With r²SCAN with the coupling to phonons, we obtain for LaAuTl2 (space group I4/mmm) a Sommerfeld coefficient γ in r2SCAN of 9.43 mJ/(mol K²). With r²SCAN+rVV10, we obtain for rhombohedral Pd3Ge4 (space group #166) a bulk modulus of 127 GPa. Calculations on monoclinic CaGe3Se4 (space group #6) with HSEsol yield a computed band gap of 0.8 eV. Calculations on orthorhombic Sc2LaS4 (space group #63) with r²SCAN, for the best-conducting or the mean polarisation yield an energy of the lowest plasmon for the best-conducting or the mean polarisation of 1.34 eV. Calculations on monoclinic Pt2SrAs2 (space group #14) with r2SCAN yield a shear modulus of 32 GPa and a Young's modulus of 87 GPa. Calculations on Heusler MnFe2Si with r2SCAN yield a shear modulus of 138 GPa and a Young's modulus of 344 GPa. With Meep, on r²SCAN, we obtain for Fe7Co (space group P4/mmm) a wire-grid extinction ratio at 365 nm of 35.9 dB and a wire-grid transmittance at 365 nm of 65 %. With r2SCAN, we obtain for monoclinic Nb5SnSe8 (space group #12) a root-mean-square Fermi velocity of 2.63 10⁵ m/s, a plasma frequency along a of 1.14 eV, a plasma frequency along b of 2.53 eV and a plasma frequency along c of 1.15 eV. Calculations on orthorhombic cadmium metavanadate (CdV2O6) (space group #60) with AMSET without the carriers' screening of phonons (r²SCAN's bands fitted to HSE06's, with spin-orbit coupling) yield a mobility of electrons at 900 K by AMSET of 0.0 cm²/(V s), a peak power factor with electrons at 900 K by AMSET of 1.2 μW/(cm K²), a Seebeck coefficient with 10¹⁹ electrons per cm³ at 900 K by AMSET of -589 μV/K, a peak figure of merit with electrons at 900 K for an assumed lattice of 0.10, a mobility of electrons at 900 K by AMSET along the second-best axis of 0.0 cm²/(V s) and a rate at which polar phonons scatter electrons in the pure crystal at 900 K of 872.3 per ps. Calculations on cubic WMgSrBaO6 (space group #216) with r²SCAN+rVV10 yield a formation energy of -3.1 eV per atom. With Meep, on r²SCAN, we obtain for Cr3Si-type V3As a wire-grid extinction ratio at 248 nm of 29.5 dB and a wire-grid transmittance at 248 nm of 46 %. Calculations on orthorhombic DyAsTe (space group #62) (start: HSE06) with G0W0 from HSE06 (remark: 4f levels left out) yield a least direct gap by G0W0 from HSE06 of 0.78 eV and an excess of the least direct gap over the band gap by G0W0 from HSE06 of 0.09 eV. With r2SCAN, we obtain for the (100) surface of monoclinic TiZrC (space group #12) a work function of 4.5 eV. Calculations on monoclinic ScAsS3 (space group #11) with HSE06 yield a computed least direct gap of 1.88 eV. With r2SCAN, we obtain for Ti3CO3 (space group P21/m) a computed band gap of 0.0 eV. With time-dependent r²SCAN, we obtain for monoclinic IrZnLa2O6 (space group #14) a main peak of electron energy loss by TDDFT of 31.2 eV. With derived from AMSET without the carriers' screening of phonons (r²SCAN's bands fitted to HSE06's, with spin-orbit coupling), and from the phonons' Boltzmann equation (r²SCAN+rVV10), we obtain for chalcopyrite ZnSiAs2 (space group I-42d) a peak figure of merit with electrons at 900 K for the lattice scaled from 300 K of 0.668. Calculations on monoclinic ordered BeGeSb1.5P0.5 (space group #5) with r2SCAN yield a density of 5.01 g/cm³, an energy above competing phases of 53 meV/atom and a cohesive energy of 3.35 eV/atom. With PBEsol, we obtain for the (11-20) surface of hexagonal Ru3YB2 (space group #191) a work function of 4.1 eV. Calculations on triclinic W2Bi3SbO12 (space group #1) with r²SCAN's bands fitted to HSE06's (with spin-orbit coupling) yield a band gap of the bands used, in HSE06 with spin-orbit coupling of 2.72 eV. With r²SCAN+rVV10, we obtain for rhombohedral BiGeTe3 (space group #148) a change of the mean refractive index with pressure of 249.58 10⁻³ per GPa, a largest stress-optic coefficient of 276.11 per TPa, a largest acousto-optic figure of merit for longitudinal sound of 9191.1 10⁻¹⁵ s³/kg and a largest Brillouin figure n⁷p²/ρv of 43356.8 10⁻⁹ m² s/kg. Calculations on K2Si4O9 (space group P63/m) with r2SCAN yield a formation energy of -2.9 eV per atom. In the lab, K2Si4O9 (phase not stated) shows a formation enthalpy of -4315.8 kJ/mol, or -2.982 eV/atom (298 K). Calculations on Ta4GeB (space group P4/mcc) with r2SCAN yield a computed band gap of 0.0 eV. With r²SCAN+rVV10, we obtain for orthorhombic UCu3K2S5 (space group #63) a width of the clear window above the lowest plasmon of 0.57 eV, a width of the hyperbolic range of photon energy of 0.37 eV, a chroma C* of 6, a lightness L* of 55, a redness a* of 0.00 and a yellowness b* of 6. Calculations on orthorhombic sodium thallide (NaTl) (space group #63) with r²SCAN+rVV10 yield a net magnetic moment of 0.0 μB per atom. With HSE06, we obtain for orthorhombic InZnON (space group #26) a computed least direct gap of 1.12 eV. Calculations on tetragonal ordered Ga0.2Al0.8Sb (space group #82) with r2SCAN yield a net magnetic moment of 0.0 μB per atom. With G0W0 from r²SCAN, with spin-orbit coupling where it matters, at 300 K, we obtain for tetragonal hafnium germanate (HfGeO4) (space group #88) a density-of-states mass of the holes by G0W0 of 6.77 mₑ. Calculations on tetragonal Ta3Si2 (space group #127) with r²SCAN with the coupling to phonons yield a Sommerfeld coefficient γ in r2SCAN of 10.60 mJ/(mol K²). With linear response in r²SCAN, we obtain for tetragonal In14AgMg (space group #123) an electron-phonon coupling λ of 1.03. Calculations on hexagonal Cu4NiHo (space group #187) with PBEsol yield a density of 9.58 g/cm³, an energy above competing phases of -7 meV/atom and a states at Fermi level of 0.49 per eV per atom. With r²SCAN, Reuss's bound at 300 K, we obtain for orthorhombic ZnPd2 (space group #62) a Reuss bulk modulus at 300 K by r2SCAN of 154.4 GPa.